Y2ThO4ClF (space group P-3m1) by r²SCAN+rVV10 → bulk modulus K 78 GPa
Y-Co-Ga compound YCo3Ga2 (space group Cmmm, No. 65) by r2SCAN → largest atomic magnetic moment 1.80 Bohr magnetons, saturation magnetic polarisation Js 0.00 T, abs((N_↑ − N_↓)/(N_↑ + N_↓)) at EF 0.00 %, energy gain of the FM state over the most stable alternative spin configuration -18 meV per magnetic atom
lanthanum manganese titanium oxide (LaMn3Ti4O12) (space group Im-3, No. 204) by r²SCAN+U (remark: the magnetic order is undecided) → largest atomic magnetic moment 4.17 Bohr magnetons, saturation magnetic polarisation Js 0.85 T, abs((N_↑ − N_↓)/(N_↑ + N_↓)) at EF 99 %, energy gain of the FM state over the most stable alternative spin configuration 0.0 meV per magnetic atom
bismuth phosphide (BiP7) (space group P213, No. 198) by HSE06 → magnetization M 0.00 μ_B/atom
Mn-Pd compound MnPd7 (space group Fm-3m, No. 225), (110) surface by r2SCAN → E_surf 1.78 J m-2
Ta-Zn compound Ta17Zn5 (space group P2/m, No. 10) by PBEsol → E_form 0.02 eV per atom
rubidium copper telluride (RbCuTe) (space group P63/mmc, No. 194), H_i center by the study of a defect (r²SCAN, against HSE06's band edges) → ΔE_form(H_i, q = +1) at the VBM 1.62 eV
Ba9Sb2Te6 (space group P-31m) by r²SCAN+rVV10 → bulk modulus K 26 GPa
La4PdCu2Si3HCl (space group R3m) by r2SCAN → volume 21.2 Å³/atom
lithium copper oxide (Li5CuO4) (space group C2/m, No. 12) by r2SCAN → G 48 GPa, modulus of elasticity 122 GPa
scandium molybdenum oxide (Sc3MoO6) (space group R-3, No. 148), (11-23) surface by r²SCAN+U → E_surf 1.45 J m-2
copper titanium nitride (CuTi27N26) (space group Fm-3m, No. 225), no spin by r2SCAN → volume 9.7 Å³/atom